Compound & Symmetry & Functional & Result \\
\hline
niobium vanadium selenide NbVSe$_{5}$ & P4/nmm, No. 129 & PET-MAD-S 1.6 (machine-learned potential) & elastic modulus C$_{44}$ 7.79 GPa; ν$_{VRH}$ 0.320; polycrystalline longitudinal sound velocity 3.293 km s⁻¹; transverse elastic wave velocity in the polycrystal 1.695 km s⁻¹; elastic Debye temperature θ$_{D}$ 184.2 K \\
InSH & P-6m2, No. 187 & r2SCAN meta-GGA & elastic modulus C$_{44}$ -7.26 GPa \\
V2CrTi & P4/mmm & PET-OMat-S (machine-learned potential) & elastic modulus C$_{44}$ 8.88 GPa; ν$_{VRH}$ 0.443; polycrystalline longitudinal sound velocity 5.431 km s⁻¹; transverse elastic wave velocity in the polycrystal 1.743 km s⁻¹; elastic Debye temperature θ$_{D}$ 247.1 K \\
Co2TaAl & P4/mmm & PET-OMat-S (machine-learned potential) & elastic modulus C$_{44}$ 99.93 GPa; ν$_{VRH}$ 0.314; polycrystalline longitudinal sound velocity 5.336 km s⁻¹; transverse elastic wave velocity in the polycrystal 2.778 km s⁻¹; elastic Debye temperature θ$_{D}$ 394.7 K \\
potassium cadmium magnesium arsenide KCd$_{2}$Mg$_{2}$As$_{3}$ & R-3m, No. 166 & MACE-MPA-0 (machine-learned potential) & elastic modulus C$_{44}$ 15.19 GPa; ν$_{VRH}$ 0.300; polycrystalline longitudinal sound velocity 3.552 km s⁻¹; transverse elastic wave velocity in the polycrystal 1.899 km s⁻¹; elastic Debye temperature θ$_{D}$ 211.4 K \\
Dy4SnSiS2 & I-4m2 & SevenNet-0 (machine-learned potential) & elastic modulus C$_{44}$ 5.37 GPa; ν$_{VRH}$ 0.361 \\
AlNiO3 & R3c & MACE-MPA-0 (machine-learned potential) & elastic modulus C$_{44}$ 63.02 GPa; ν$_{VRH}$ 0.330; polycrystalline longitudinal sound velocity 7.521 km s⁻¹; transverse elastic wave velocity in the polycrystal 3.790 km s⁻¹; elastic Debye temperature θ$_{D}$ 604.8 K \\
CsErTe2 & R-3m & MACE-MPA-0 (machine-learned potential) & elastic modulus C$_{44}$ 14.52 GPa; ν$_{VRH}$ 0.252; polycrystalline longitudinal sound velocity 2.812 km s⁻¹; transverse elastic wave velocity in the polycrystal 1.620 km s⁻¹; elastic Debye temperature θ$_{D}$ 156.9 K \\